Si, Sb substitutional complexed with a vacancy, charge -2, spin 1/2, about D3d symmetry, nucleus: Si with 4 Si at 2.36 to 2.38 Å, 3.95 Å from the atom with the most spin, mean of 6 alike; DD-PBE0 on HSE06 geometries (remark: probably depends on the cell's size; sensitive to the k-mesh; rough, as it's sensitive to the k-mesh; the isotropic part lacks core polarization); isotropic ²⁹Si hyperfine coupling a -5.92 MHz; axial ²⁹Si hyperfine coupling b (A∥ = a + 2b) -1.13 MHz